Computed values

CoMgOS (space group P63mc) was studied in r2SCAN+rVV10, where its net magnetic moment μ equals 0.00 μB/atom.
Within r2SCAN+rVV10, InO4W (space group Cmmm) (remark: the magnetic order is undecided) is found to have a net magnetic moment μ of 0.17 μB/atom.
NiPb3Tb5 (space group P63/mcm) was studied in r2SCAN (remark: 4f moments left out), where its net magnetic moment μ equals 0.00 μB/atom.
Within r2SCAN, Zn3(BO3)2 (zinc orthoborate) (space group P-1) is found to have a net magnetic moment μ of 0.00 μB/atom.
Within HSE06, AlCd2CuS4 (space group Cm) is found to have a net magnetic moment μ of 0.00 μB/atom.
Within r2SCAN, Ta2Cu (space group I4/mmm) is found to have a net magnetic moment μ of 0.00 μB/atom.
Within r2SCAN, IrO6Sr4 (space group R-3c) (remark: the magnetic order is undecided) is found to have a net magnetic moment μ of 0.09 μB/atom.
InMg16O48Sn15 (space group R3) was studied in r2SCANh (remark: the magnetic order is undecided), where its net magnetic moment μ equals 0.01 μB/atom.
BaO11Ta2V2 (space group R-3m) was studied in HSE06, where its net magnetic moment μ equals 0.00 μB/atom.
Cs5Au6 (space group Cmmm) was studied in r2SCAN, where its net magnetic moment μ equals 0.00 μB/atom.
Sr2GaSbO6 (space group I4/m) was studied in HSE06, where its net magnetic moment μ equals 0.00 μB/atom.
Within LDA, Hf3NZr (space group Cm) is found to have a net magnetic moment μ of 0.00 μB/atom.